DFT results

We ran N12 on monoclinic Cu$_2$Ga$_2$STe$_3$ (C2, #5) and found that its lowest optical phonon frequency at Γ (imaginary shown as negative) is 59.92 cm-1.
We ran HSE06 on MnS (I-4m2) and found that its theoretical band gap is 3.55 eV.
When orthorhombic Rb$_2$PtSe$_2$ (Immm, #71) is calculated with GLLB-SC, the theoretical minimum direct band gap is 2.607 eV.
We ran PBEsol on BaSrGeTe5 (P1) and found that its mean separation ⟨d⟩ between strontium and its 10 closest neighbors is 3.662 Å.
We ran WC on hexagonal KIF$_2$ (P6$_3$/mmc, #194) ((10$\bar{1}$0) plane strained biaxially by +3%, remaining dimensions unchanged) and found that its elastic strain energy is 6.235 meV atom⁻¹ and its mean in-plane stress (negative in compression) is 1.170 GPa.
We ran HSEsol on rhombohedral InAl$_4$P$_5$ (R3m, #160) and found that its theoretical band gap is 1.66 eV.
When rhombohedral GaAl$_7$N$_4$P$_4$ (R3m, #160) is calculated with PBEsol, the V/N is 15.0 Å³ per atom.
We ran HSE06+D3(BJ) on monoclinic AsSeCl (P2$_1$/m, #11) and found that its theoretical band gap is 1.41 eV.
When tetragonal YPt$_3$Ge (P4mm, #99) is calculated with r²SCAN+SOC, the D(E) averaged from about 0.2 eV below to about 0.2 eV above E$_F$ is 0.438 states/eV per atom.
When tetragonal In$_3$Al$_2$P$_5$ (I$\bar{4}$m2, #119) is calculated with PET-OMAD-S (machine-learned potential), the C44 is 45.13 GPa, the Poisson's ratio (Hill) is 0.294, the empirical Vickers hardness estimate is 5.189 GPa, the longitudinal wave velocity of the polycrystalline aggregate is 5.468 km/s, the shear sound speed (polycrystalline) is 2.952 km/s and the Debye temperature from elastic constants is 343.5 K.
We ran r²SCAN+rVV10 on monoclinic Ge$_2$TiCl$_8$ (C2/m, #12) and found that its V/N is 25.7 Å³ per atom.
We ran PET-OMAD-S (machine-learned potential) on MgGa3 (Pm-3m) and found that its longitudinal wave velocity of the polycrystalline aggregate is 3.584 km/s, its shear sound speed (polycrystalline) is 1.506 km/s and its Debye temperature from elastic constants is 194.5 K.
We ran PBEsol+D3(BJ) on rhombohedral SrCaO$_2$ (R$\bar{3}$m, #166) and found that its average electron effective mass is 0.53 m₀.
When hexagonal CaAuGe (P$\bar{6}$m2, #187) (in the BaAuGe lattice) is calculated with PBEsol, the mean NN distance is 2.874 Å and the mean distance between the calcium site and the 12 closest atoms is 3.514 Å.
We ran PET-OMat-S (machine-learned potential) on B₂NiPt (Pmn2₁) and found that its K$_0$ is 203 GPa.
When AlGa₃NbZr (R3m) is calculated with r2SCAN, the D(E) averaged from about 0.4 eV below to about 0.4 eV above E$_F$ is 0.349 states/eV per atom, the largest normal-mode wavenumber at the simulation cell's Brillouin-zone center is 420.6 cm-1 and the E$_{mix}$ (ref. ZrNbAl$_4$ and ZrNbGa$_4$, both F$\bar{4}$3m) is -26.52 meV atom⁻¹.
We ran N12 on wurtzite-kesterite Ag$_2$ZnSnS$_4$ (under biaxial strain of -0.75% in the (001) plane) and found that its theoretical minimum direct band gap is 1.013 eV.
We ran r²SCAN+D3(BJ) on orthorhombic Au$_2$GeTe$_3$ (Cmc2$_1$, #36) (remark: doubtful: the cells may differ in a second way, such as a distortion that only some of them made, so their differences needn't come from the stated change; without LO-TO splitting) and found that its highest phonon wavenumber at q = 0 (without LO–TO splitting) is 219 cm-1.
We ran PBEsol on tetragonal RuPd$_2$NiGe$_2$ (P$\bar{4}$m2, #115) (uniaxially strained by +0.5% along [001]) and found that its D(E) averaged from about 0.2 eV below to about 0.2 eV above E$_F$ is 0.788 states/eV per atom, its elastic strain energy is 0.188 meV atom⁻¹ and its uniaxial stress σ (positive in tension) is 0.800 GPa.
When KNa2SbO4 (I-42m) is calculated with PBEsol, the static ε$_r$ is 7.6.
When MgScTi (I4mm) is calculated with r2SCAN, the D(E) averaged from about 0.2 eV below to about 0.2 eV above E$_F$ is 0.651 states/eV per atom, the Fermi velocity averaged over the Fermi surface is 2.925 10⁵ m/s, the unscreened plasma energy averaged over polarisation directions is 2.916 eV, the intraband plasma frequency ω$_p$ (E ∥ ab) is 3.335 eV, the free-carrier plasma energy in the c direction is 1.806 eV and the direction-averaged ρλ is 22.16 10⁻¹⁶ Ω m².
When tetragonal Fe$_2$PtPd (P4/mmm, #123) (under biaxial strain of +1.6% in the (001) plane) is calculated with HLE17, the D(E) averaged from about 0.2 eV below to about 0.2 eV above E$_F$ is 0.834 states/eV per atom, the Fermi velocity averaged over the Fermi surface is 3.681 10⁵ m/s, the degree of spin polarisation around E$_F$ is -75.77 % and the largest atomic spin magnetic moment is 3.173 μB.
When hexagonal Ta$_6$GeSi$_2$ (P$\bar{6}$2m, #189) is calculated with PET-OMat-S (machine-learned potential) (remark: without LO-TO splitting), the highest phonon wavenumber at q = 0 (without LO–TO splitting) is 370 cm-1.
When monoclinic LaAuSO$_2$ (P2$_1$, #4) (under biaxial strain of -3.6% in the (001) plane) is calculated with G0W0+BSE (remark: doubtful), the exciton binding energy (lowest direct state) is 0.799 eV.